Q: What does r2SCAN+rVV10 give for GeO2(10-10) (P3_121) deposited on Ag(111) (Fm-3m) (remark: this method missed its lab check)?
A: The static permittivity of the film's bulk crystal along the normal is 6.02 and the electronic permittivity of the film's bulk crystal along the normal is 2.99.

Task: estimate the r2SCAN+rVV10 result for Fm-3m CoSi2(111) on Pm-3m MgAu(110).
Answer: work of separation 2.24 J/m², shortest distance across 2.42 Å and contact potential 1.05 eV

Q: What does r2SCAN with HSE06 band edges give for the crystalline VN/a-ZrO2 interface (remark: a learned potential made the glass; doubtful)?
A: The hole barrier is 3.958 eV.

Q: What does r2SCAN+rVV10 with HSE06 band edges give for P21/m V2O5(001) on I4/m CsAgO(110)?
A: The valence offset (film less substrate) is -1.75 eV and the conduction offset (film less substrate) is -1.65 eV.

Q: What does r2SCAN+rVV10 give for Fm-3m PtIn2(111) on C2/m Gd3BiO3(100)?
A: The shortest distance across is 2.27 Å and the interface dipole is 1.31 eV.

Q: What does r2SCAN+rVV10 with HSE06 band edges give for GaN(110) (F-43m) on a BeSiN2(010) (Pna2_1) substrate?
A: The valence offset (film less substrate) is 0.96 eV and the conduction offset (film less substrate) is -2.53 eV.

Task: estimate the DFT-r2SCAN result for a film of Hf2Pd on ZnSe(001).
Answer: interface energy -0.01 J/m²

Q: What does r2SCAN+rVV10 give for Fm-3m CaF2(111) on Fm-3m Ag(111) (remark: an idealized interface; this method failed its lab check)?
A: The inverse interface capacitance with frozen ions is 3.8 m²/F and the added equivalent oxide thickness with frozen ions is 1.3 Å.

Q: What does DFT-r2SCAN give for a film of ScCo on AlGaN2(0001)?
A: The interface energy is 0.60 J/m².

Q: What does r2SCAN with HSE06 band edges give for the largely disordered Zr3La/a-HfO2 interface, with 7 interfacial O atoms per nm² (remark: a learned potential made the glass; doubtful)?
A: The hole barrier is 4.689 eV.

Q: What does r2SCAN+rVV10 give for Ta2C(01-11) (P-3m1) deposited on AgScO2(0001) (R-3m)?
A: The shortest distance across is 2.71 Å and the interface dipole is 0.67 eV.

Q: What does r2SCAN+rVV10 give for the Cu(001)/Sn-terminated CaSnO3(010) interface?
A: The spacing is 1.68 Å.

Q: What does DFT-r2SCAN give for Nb in Ag?
A: The slope of the stacking-fault energy is 0.317 mJ/m² per at.%, the stacking-fault energy of the pure metal is 18.212 mJ/m² and the volume added per dissolved atom is 2.103 Å³.

Q: What does DFT-r2SCAN give for the crystalline AuNi/a-ZrO2 interface, with 4.5 interfacial O atoms per nm² (remark: a learned potential made the glass; this method failed its lab check)?
A: The effective work function is 5.677 eV.

Task: estimate the r2SCAN+rVV10 result for Pna21 BiInO3(010) on Fm-3m HfO2(110).
Answer: work of separation 2.25 J/m², shortest distance across 2.03 Å and interface dipole 0.54 eV

Q: What does r2SCAN+rVV10 with HSE06 band edges give for the Ag(001)/CeO2(111) interface?
A: The electron barrier is 0.85 eV.

Task: estimate the r2SCAN+rVV10 result for HfS2/CdPSe3 bilayer.
Answer: binding energy 13.24 meV/Å², spacing 3.408 Å and interface dipole 0.085 eV

Task: estimate the r2SCAN+rVV10 result for BaF2(111) (Fm-3m) deposited on Al(111) (Fm-3m) (remark: an idealized interface; this method failed its lab check).
Answer: inverse interface capacitance with relaxed ions -0.1 m²/F and added equivalent oxide thickness with relaxed ions 0.0 Å

Task: estimate the a dielectric-dependent hybrid with spin–orbit coupling result for the Sr0.5Pb0.5HfO3/KNbO3 heterojunction grown on Sr0.5Pb0.5HfO3(001) (remark: this method failed a lab check: barrier for electrons).
Answer: electron barrier from the first layer into the second -2.042 eV

Q: What does DFT-r2SCAN give for a film of HfGe2 on 6H-SiC(000-1)?
A: The interface energy is 1.41 J/m².

Q: What does r2SCAN+rVV10 give for Cu(001) on Ta3N5(110) (pseudobrookite structure) (remark: this method failed its lab check)?
A: The work of separation is 1.64 J/m², the work of adhesion (at most twice the metal's surface energy) is 1.64 J/m² and the contact angle is 101 degrees.

Task: estimate the r2SCAN+rVV10 with HSE06 band edges result for NaErS2(0001) (R-3m) on a PbSe(111) (Fm-3m) substrate (remark: 4f levels left out).
Answer: valence offset (film less substrate) -1.22 eV

Task: estimate the a dielectric-dependent hybrid with spin–orbit coupling result for the CaZr0.75Sn0.25O3/SrHfO3 heterojunction grown on CaZr0.75Sn0.25O3(001) (remark: this method failed a lab check: barrier for electrons).
Answer: electron barrier from the first layer into the second -0.117 eV

Q: What does r2SCAN with HSE06 band edges give for the crystalline WN/a-ZrO2 interface, with 4.5 interfacial O atoms per nm² (remark: a learned potential made the glass; doubtful)?
A: The hole barrier is 3.443 eV.

Task: estimate the r2SCAN+rVV10 result for the Cu3Au(111)/BaO-terminated BaSnO3(001) interface (remark: this method failed a lab check: a work of adhesion's change between two substrates).
Answer: work of separation 0.86 J/m², work of adhesion (at most twice the metal's surface energy) 0.86 J/m² and contact angle 118 degrees

Q: What does r2SCAN+rVV10 with HSE06 band edges give for V5Si3(100) (I4/mcm) on top of MgF2(100) (P4_2/mnm) (remark: this method failed a lab check: a barrier's change between two metals on one substrate)?
A: The electron barrier is 2.33 eV and the hole barrier is 7.30 eV.

Task: estimate the r2SCAN with HSE06 band edges result for a film of Co2Si on Si(001), with interfacial Ti (remark: this method failed its lab check).
Answer: electron barrier 0.44 eV and hole barrier 0.68 eV

Q: What does dielectric-dependent PBE0 give for the a-TiZrO4/Ge interface (remark: a learned potential made the glass; this method failed its lab check)?
A: The calculated insulator gap is 5.036 eV.

Q: What does r2SCAN+rVV10 with HSE06 band edges give for IrO2(101) (P4_2/mnm) on top of MgV2O6(001) (C2/m) (remark: this method failed a lab check: a barrier's change between two metals on one substrate)?
A: The electron barrier is 0.51 eV and the hole barrier is 3.47 eV.

Task: estimate the r2SCAN+rVV10 with HSE06 band edges result for TeO2/SnS2 bilayer.
Answer: electron barrier from the lower sheet into the upper 1.968 eV

Q: What does r2SCAN+rVV10 give for the Ta(110)/tetragonal zirconia-structured HfO2(101) interface (remark: this method failed a lab check: a work of adhesion's change between two substrates)?
A: The work of separation is 2.31 J/m², the work of adhesion (at most twice the metal's surface energy) is 2.31 J/m² and the contact angle is 101 degrees.

Task: estimate the r2SCAN+rVV10 result for YOF(0001) (R-3m) deposited on Co(0001) (P6_3/mmc) (remark: this method missed its lab check).
Answer: electronic permittivity of the film along the normal 3.11